With HSE06, we obtain for the (101) surface plane of B$_2$C$_2$Sr (space group I4/mcm, no. 140) (film 8.9 angstroms in thickness) a calculated minimum direct band gap of 1.091 eV.
With HSE06, we obtain for the (110) surface plane of MnRhSb (space group F$\bar{4}$3m, no. 216) (film 4.2 angstroms in thickness) a WF of 4.2 eV.
With PBEsol, we obtain for La$_2$ScY (space group R3m, no. 160) an elastic constant C$_{13}$ of 17.45 GPa, an elastic constant C$_{33}$ of 73.80 GPa, an elastic constant C$_{44}$ of 19.11 GPa, an isotropic Poisson ratio (VRH) of 0.258, a longitudinal sound velocity v$_l$ (polycrystalline) of 3.371 km s⁻¹ and a transverse sound velocity v$_t$ of the polycrystalline aggregate of 1.926 km s⁻¹.
With r²SCAN, we obtain for the (100) surface plane of Al$_3$N$_4$Ti (space group I4/mmm, no. 139) (film 6.2 angstroms in thickness) an average distance from each atom to its closest neighbor of 2.005 angstrom, a geometric slab thickness excluding atomic radii of 4.288 angstrom and a shortest interatomic distance of 1.977 angstrom.
Calculations on MgMoTi$_2$ (space group P4/mmm, no. 123) with r²SCAN yield a lattice parameter a of 3.246 angstrom, a cell parameter along the c axis of 6.725 angstrom, a D$_{calc}$ of 5.063 g/cc, an average distance from each atom to its closest neighbor of 2.774 angstrom and a shortest interatomic distance of 2.695 angstrom.
Calculations on the (100) surface plane of RhSi$_2$Ti$_2$ (space group P4/mbm, no. 127) (film 9.1 angstroms in thickness) with HSE06 (remark: doubtful: it includes the strain energy of another functional's geometry) yield a surface energy σ of 2.5 J/m².
Calculations on Y substituting for La in LaScC (space group Pmmn) (1 in 12) with PBEsol yield a D(E) averaged from about 0.4 eV below to about 0.4 eV above E$_F$ of 0.948 states/eV per atom.
With PBEsol, we obtain for NaLiV2Se3S (space group C2/m) a volume of 17 Å^3/atom.
With PBEsol+SOC, we obtain for a neutral In vacancy (site 3 of 3) in YSc2In3N6 (space group Pmm2) (24-atom cell) (remark: doubtful) a total magnetic moment per cell of 0.144 Bohr magnetons and a maximum atom-resolved spin moment of 0.023 Bohr magnetons.
With r²SCAN, we obtain for AgAlCd$_2$S$_4$ (space group I$\bar{4}$2m, no. 121) (remark: doubtful) a m$_h$* (harmonic average over directions) of 1.337 m0.
With PET-MAD-S 1.6 (machine-learned potential), we obtain for CaGeNb (space group I4/mmm, no. 139) a volume of 22 Å^3/atom.
Calculations on the neutral point defect V$_\text{S}$ (site 2 of 2) in Pb$_7$S$_4$Se$_3$ (space group C2/m, no. 12) (42-atom cell, μ$_i$ = μ$_i$(pure element)) with PBEsol yield a defect formation energy of 2.2 eV.